Simulation summary

According to r2SCAN, substitutional arsenic on the silicon site (As_Si) (site 2 of 7) in Sn₅Si₇ (Cm) (doped with 14.3% arsenic) has a length of lattice vector a of 18.04 Å, a b lattice parameter of 4.217 Å, a unit cell dimension c of 8.458 Å, a mean dopant-site bond length (CN = 4) of 2.694 Å and a per-atom volume change ΔV/V_0 of 1.512 %.